DFT results

We ran r2SCAN meta-GGA on mode I cleavage on (111) in sodium chloride [Fm-3m, no. 225] (remark: this method missed its lab check; may depend on the slab's thickness; leaves out plastic flow and lattice trapping) and found that its lowest mode-I Griffith critical stress intensity K$_G$ among all crack-front directions is 0.203 MPa m^0.5 and its maximum Griffith mode-I fracture toughness over crack-front directions is 0.204 MPa m^0.5.

When mode I cleavage on (311) in magnesium oxide [Fm-3m, no. 225] is calculated with r2SCAN meta-GGA (remark: this method missed its lab check; may depend on the slab's thickness; leaves out plastic flow and lattice trapping), the lowest mode-I Griffith critical stress intensity K$_G$ among all crack-front directions is 1.24 MPa m^0.5 and the maximum Griffith mode-I fracture toughness over crack-front directions is 1.26 MPa m^0.5.